1. bare W(110), bis(ethylcyclopentadienyl)ruthenium adsorbed on a full inhibitor layer of butanal (bound by butanal → C4H7O* + ½ H2; 4.0 per nm²), less one molecule per cell,, 1.48 nm² cell: transition-state theory on rev-vdW-DF2//r²SCAN+rVV10 (remark: not checked against measurements; with estimated vibrations) Arrhenius activation energy of molecular desorption (250 °C) 0.70 eV, log10 of the rate constant of molecular desorption in s⁻¹ (150 °C) 9.8, log10 of the rate constant of molecular desorption in s⁻¹ (250 °C) 11.5, log10 of the rate constant of molecular desorption in s⁻¹ (350 °C) 12.5
2. OH-terminated amorphous SiO₂ (4.1 groups/nm²) with Mo(CO)₅* from Mo(CO)₆ adsorption (CO given off as the byproduct), H2 adsorbed, 1.45 nm² cell: transition-state theory on rev-vdW-DF2//r²SCAN+rVV10 (remark: not checked against measurements; one patch of a glass that a learned potential made; the slab has a lower form) Arrhenius activation energy of molecular desorption (250 °C) 0.03 eV, log10 of the rate constant of molecular desorption in s⁻¹ (150 °C) 10.9, log10 of the rate constant of molecular desorption in s⁻¹ (250 °C) 11.0, log10 of the rate constant of molecular desorption in s⁻¹ (350 °C) 11.0, log10 of the rate constant of molecular desorption in s⁻¹ (450 °C) 11.0
3. HfO₂ (amorphous, bare surface), butanethiol adsorbed, 1.19 nm² cell: transition-state theory on rev-vdW-DF2//r²SCAN+rVV10 (remark: this method missed its lab check on desorption; one patch of a glass that a learned potential made) Arrhenius activation energy of molecular desorption (250 °C) 1.38 eV, log10 of the rate constant of molecular desorption in s⁻¹ (150 °C) 1.8, log10 of the rate constant of molecular desorption in s⁻¹ (250 °C) 5.0, log10 of the rate constant of molecular desorption in s⁻¹ (350 °C) 7.1, log10 of the rate constant of molecular desorption in s⁻¹ (450 °C) 8.6
4. bare (0001) face of ruthenium, H2 adsorbed on a full inhibitor layer of trimethoxy(propyl)silane (bound by Si(nPr)(OMe)3 → SiC6H15O3* + ½ H2; 1.9 per nm²), 1.57 nm² cell: transition-state theory on r²SCAN+rVV10 (remark: this method missed its lab check on layers' densities and losses; the adsorbed molecule has a nearly broken bond; the reference surface relaxed to a lower form) Arrhenius activation energy of molecular desorption (250 °C) 0.33 eV, log10 of the prefactor of molecular desorption in s⁻¹ (250 °C) 15.1, log10 of the rate constant of molecular desorption in s⁻¹ (150 °C) 11.1, log10 of the rate constant of molecular desorption in s⁻¹ (250 °C) 11.9, log10 of the rate constant of molecular desorption in s⁻¹ (350 °C) 12.4, log10 of the rate constant of molecular desorption in s⁻¹ (450 °C) 12.7
5. amorphous Al₂O₃ with a surface F density of 7.2 nm⁻², (dimethylamino)trimethylsilane adsorbed, 1.11 nm² cell: transition-state theory on ωB97M-V//r²SCAN+rVV10 (remark: not checked against measurements; one patch of a glass that a learned potential made; the slab has a lower form) Arrhenius activation energy of molecular desorption (250 °C) 1.84 eV, log10 of the rate constant of molecular desorption in s⁻¹ (150 °C) -2.1, log10 of the rate constant of molecular desorption in s⁻¹ (250 °C) 2.1, log10 of the rate constant of molecular desorption in s⁻¹ (350 °C) 4.9, log10 of the rate constant of molecular desorption in s⁻¹ (450 °C) 6.9
6. a-Si₃N₄ with 4.3 NH₂/nm² and 4.3 NH/nm², tricarbonyl(2,3-dimethylbutadiene)ruthenium adsorbed, 1.16 nm² cell: transition-state theory on rev-vdW-DF2//r²SCAN+rVV10 (remark: not checked against measurements; one patch of a glass that a learned potential made; the slab has a lower form) Arrhenius activation energy of molecular desorption (250 °C) 0.56 eV, log10 of the rate constant of molecular desorption in s⁻¹ (150 °C) 11.2, log10 of the rate constant of molecular desorption in s⁻¹ (250 °C) 12.5